First-principles data

| crystal | space group | system | functional | result |
|---|---|---|---|---|
| HfZrTiAlN | Pmma | 2 + 2 superlattice | optB88-vdW | DOS within ~0.4 eV of E_F 0.579 states/eV per atom |
| LuOBr | - | 2D slab, bilayer, parallel stacking, Br over Br | HSE06+D3 | calculated bandgap 5.13 eV |